gas-phase reaction Zr(tBu)(NMe2)3 → ZrH(NMe2)3 + Me2C=CH2 by PBE0-D3(BJ) => absolute value of the TS imaginary frequency 274 cm^-1, internuclear distance of the partially broken C-H bond in the activated complex 1.805 Å, internuclear distance of the partially broken Zr-C bond in the activated complex 2.560 Å, d(Zr-H) of the forming bond in the transition state 1.888 Å
the gas-phase reaction Al(CH3CH(CH2)CH3)2Cp → Al(CH3CH(CH2)CH3)2 + Cp by RPBE//PBE0-D3(BJ) (remark: not checked against measurements) => ΔH_298K of reaction 264.7 kJ/mol
the gas-phase dissociation SiF3(acac)⁻ → SiF3 + acac⁻, acac: acetylacetonato by ωB97M-V//ωB97X-D3(BJ) (remark: not checked against measurements) => energy of dissociation at 0 K 3.29 eV
disordered RuO2 layer on Ru(0001), with 3.8 OH per nm² (a model of ruthenium's native oxide), reaction pyridine → C5H5N* (in which its C bonds to the surface's O), supercell area of 1.57 nm² by optB88-vdW//r2SCAN+rVV10 (remark: r2SCAN+rVV10 missed its lab check on barriers; a higher saddle may lie on the way; its electronic state is in doubt; one patch of a glass that a learned potential made) => TS energy relative to separated reactants 0.44 eV
aqueous oxidation of the Si-H bond of Si(OSiH3)3-H (a cluster model of silicon's native oxide) by ClO⁻, 1 M etchant, +3 explicit H2O, multi-step oxidation by B3LYP-D4/C-PCM (remark: this method missed its lab check) => Gibbs free energy increase at 25 °C between the two points that define the ωB97M-V barrier 61.0 kJ/mol
Cs5Hg19 [I4/m], r2SCAN structure by LAK => ⟨vF⟩ 4.60 ×10⁵ m/s
clean silicon (001) surface with a 2×1 reconstruction, reaction PH3(g) → PH2* + H* (dissociative adsorption) at the two atoms of one dimer (bare Ge and bare Ge), surface supercell of 2.36 nm² by r2SCAN+rVV10 => ZPE correction to the apparent activation barrier, measured from the separated reactants -0.02 eV, change in zero-point energy from the separated reactants to the product 0.05 eV
Si, iridium substitutional (Ir_Si), charge 0, spin 1/2, about C3v symmetry, nucleus: Si with 1 Ir at 2.31 Å and 3 Si at 2.35 to 2.39 Å, 2.31 Å from the atom with the most spin, mean of 3 alike by r2SCAN on HSE06 geometries (remark: rough, as it's sensitive to the k-mesh; the isotropic part lacks core polarization) => A_iso(²⁹Si) -0.35 MHz, axial spin-dipolar term b of the ²⁹Si A-tensor (A∥ = a_iso + 2b) -2.81 MHz
one Cl-for-Al substitution 5.4 Å deep in Al3Ti(110) with Al termination by BEEF-vdW on rescaled rev-vdW-DF2 geometries (remark: the same calculation in rev-vdW-DF2 missed its lab check on pure metals) => E_sub (Cl from HCl(g) − ½H2(g), Al to Al(s)) 2.50 eV
aqueous cleavage of the Si-Si bond of Si(AsH2)(SiH3)(OH)-SiH3 (a cluster model of silicon with arsenic) by OH⁻, associative pathway, 3 additional explicit waters, etchant concentration 1 mol/L by PBE0-D3(BJ)/SMD//B3LYP-D4 (remark: this method missed its lab check; the change with temperature is unreliable) => log10 k (Eyring, per bond, k in s⁻¹, 80 °C, 1 M etchant) 3.5
HfSiO4 [I4_1/amd], silicon antisite on the hafnium site (Si_Hf), charge -1, spin 1/2, about C1 symmetry, nucleus: O with 2 Si at 1.67 to 1.78 Å and 1 Hf at 2.22 Å, 1.78 Å from the atom with the most spin by r2SCAN on HSE06 geometries (remark: in a test radical the isotropic part was over 25% off the all-electron value) => isotropic part of the ¹⁷O hyperfine tensor -19.9 MHz, electron–nuclear dipolar coupling constant T for ¹⁷O (A∥ = A_iso + 2T) -5.75 MHz
GaAs, chlorine substitutional on arsenic (Cl_As), charge 0, atom: As with 4 Ga at 2.46 to 2.79 Å, 3.8 Å from the defect by HSE06 ΔSCF on r2SCAN geometries (remark: such values missed their lab check; one k-point can split like atoms by about 0.3 eV) => ΔEB(As 3d) relative to the perfect crystal -0.14 eV
gaseous Ge(allyl)Me3 by PBE0-D3(BJ) => permanent electric dipole moment 0.75 D, HOMO eigenvalue -6.72 eV, theoretical ΔE_HOMO-LUMO 6.46 eV, zero-point vibrational energy 473.0 kJ/mol, standard entropy S° at 298 K 446 J/(mol K), ω of the strongest IR band (harmonic) 839 cm^-1
reaction SiH4* + I* → SiH3* + HI* on Si-terminated ZrSi2(021) (axes c < a < b) by harmonic transition-state theory on rev-vdW-DF2 (remark: this method missed its lab check on barriers) => 200 °C forward rate constant per site at unit coverages, log10(k/s⁻¹) -3.7, 300 °C forward rate constant per site at unit coverages, log10(k/s⁻¹) -1.1, 400 °C forward rate constant per site at unit coverages, log10(k/s⁻¹) 0.8, log10 kb (s⁻¹ per site, unit coverages) at 300 °C 4.4
the reaction SiF* + H* → HF* + Si* on Ni/Si-terminated NiSi(111) by rev-vdW-DF2 (remark: this method missed its lab check) => activation energy relative to the separately adsorbed reactants 2.16 eV
a-InGaZnO4 at a low density of 5.24 g/cm³, Ga atom (bonded to 4 O; 3.85 Å from the defect) at interstitial H (charge -1; as a hydroxyl; nearest metals Ga at 2.3 Å, Zn at 2.6 Å, Ga at 2.7 Å, Ga at 3.0 Å and In at 3.6 Å) by LAK on r2SCAN geometries (remark: such values missed their lab check; a learned potential made the glass; metals trap two of the electrons, and in HSE06 such forms are almost never as stable as charge +1) => ⁷¹Ga quadrupole coupling constant (C_Q) -12.5 MHz
the aqueous conversion of [Hf(HO2)(O2)(OH)3(H2O)]²⁻ (distorted pentagonal bipyramidal, singlet, ligand bound by 3 O, protonated at O) to [Hf(HO2)(O2)(OH)3]²⁻ (trigonal prismatic, singlet, ligand bound by 3 O, protonated at O), balanced by liquid water; ligand, in any protonation state: peroxide by PBE0-D3(BJ)/SMD//B3LYP-D4 with no outer waters (remark: not checked against measurements) => standard ΔG at 25 °C -10.4 kJ/mol
OH-terminated amorphous SiO2 (4.1 OH nm⁻²), isopropoxodimethylaluminium adsorbed, A = 1.45 nm², P = 10 Pa by transition-state theory on rev-vdW-DF2//r2SCAN+rVV10 (remark: not checked against measurements; one patch of a glass that a learned potential made; the reference surface relaxed to a lower form; the slab has a lower form) => log10 θeq of the intact molecule at 250 °C, neglecting reactions -1.2
amorphous HfO2 with 6.7 OH per nm², reaction [C4H9O3P]H* + MoO2Cl2 → [C4H9O3P]MoO2Cl* + HCl at a full inhibitor layer of butylphosphonic acid (bound by BuPO3H2 + OH* → PC4H10O3* + H2O; 3.3 per nm²), 1.19 nm² cell by r2SCAN+rVV10 (remark: not checked against measurements; one patch of a glass that a learned potential made; the separated products may be too high) => reaction energy between isolated reactants and isolated products -0.01 eV
gas-phase reaction GeCl4 → GeCl3 + Cl by CCSD(T)//PBE0-D3(BJ) => bond strength as the dissociation enthalpy at T = 298 K 371.3 kJ/mol
bare Co(0001) substrate, ordered monolayer of the amine C4H11N (R-NH2 → RNH2*, R = butyl), 3.81 molecules/nm², 1 per cell by rev-vdW-DF2 (remark: this kind of calculation missed its lab check; such tilts were far too large) => tail tilt angle θ from the surface normal 58 degrees
Co(CO)3(NO) adsorbate on a clean RuAl(110) substrate, coverage 1.00 per nm², reacted: split into CoC2NO3 (on Al and Ru) and CO (on Ru), 1 Co-C bond opened by rev-vdW-DF2 (remark: the same calculation in r2SCAN+rVV10 missed its lab check; other products may be lower) => adsorption energy with surface reaction, referenced to the gas-phase molecule (exothermic negative) -4.25 eV
ε-TaN(10-11) surface reaction Ta(NH2)Cl5(ad) + H(ad) → Ta(NH2)Cl4(ad) + HCl(ad) (N termination) by rev-vdW-DF2 (remark: this method missed its lab check; only an estimate, as no saddle converged; a reactant or product has no intact minimum) => activation energy relative to the separately adsorbed reactants 3.53 eV
dissociative electron ionisation of an isolated SiHF2I molecule into SiHFI⁺, atomic fluorine and 2 outgoing electrons by ωB97M-V//ωB97X-D3(BJ) (remark: not checked against measurements) => thermochemical threshold Eth(0 K) 14.34 eV